HfTiIn5 (Cmmm) by DFT-r2SCAN => modulus of rigidity 51 GPa, tensile modulus 125 GPa